Calculated properties

* tetragonal Ga2Fe6C (P4/mmm), substitutional Zn impurity at the Ga site, 25% Zn-doped: DFT (PBEsol) unit cell dimension a 3.743 Å, length of lattice vector c 6.965 Å, doped-site bond distance d_avg, averaged over the 12 nearest neighbours 2.594 Å, volumetric strain based on volume per atom 0.049 %
* rhombohedral cobalt aluminide(11-20) slab (R-3m), film thickness 8.1 Å: DFT (PBEsol) net magnetization 0.36 μB per atom
* monoclinic IrTi3Hf4Si8 (Pm), neutral Si monovacancy (site 6 of 8), 32-atom supercell: DFT (PBEsol) near-Fermi-level density of states (DOS, window half-width ≈ 0.4 eV) 0.445 states/eV per atom
* trigonal ordered Mg0.25Zn0.75O(11-20) slab (P3m1), film thickness 6.4 Å: DFT-LDA EA 4.33 eV
* monoclinic GaK3P2(110) slab (C2/c), film thickness 7.3 Å: optB88-vdW EA 2.59 eV
* Sn2S3Se (R-3m), Bi substituting for Se, 1 in 4: SevenNet-l3i5+D3(BJ) (machine-learned potential) ΔE_sub 1.21 eV
* pilsenite (Bi4Te3) (R-3m), (11-20) face, film thickness 6.7 Å: MACE-MPA-0 (machine-learned potential) specific surface energy 0.34 J/m^2
* tetragonal ordered Cd0.5Zn0.5In2O4 (I-4m2): PBE0 computed widest DOS gap near the Fermi level EF 3.405 eV, computed energy gap between occupied and unoccupied states 3.405 eV
* cubic ordered Zr0.25Ti0.75N (Pm-3m), neutral Zr monovacancy, 32-atom supercell: DFT (PBE) near-Fermi-level density of states (DOS, window half-width ≈ 0.4 eV) 0.402 states/eV per atom
* Li3Pb (Fm-3m), Ag substituting for Pb, 1 in 8: DFT (PBEsol) unit cell dimension a 6.583 Å, doped-site bond distance d_avg, averaged over the 8 nearest neighbours 2.833 Å, volumetric strain based on volume per atom -0.989 %
* W2MoSeS5, sheet: HSE06 hybrid DFT (remark: doubtful: it includes the strain energy of another functional's geometry) ΔE_mix vs. isostructural 2D Mo3SeS5 and 2D W3SeS5 -2.096 meV per atom
* Hf2SnGeO8 (Pm): SCAN (remark: doubtful: it includes the strain energy of another functional's geometry) E_f -2.75 eV/atom